## Li2MgNi (F-43m, #216)
DFT (r2SCAN) results
magnetic moment: 0.00 μB/atom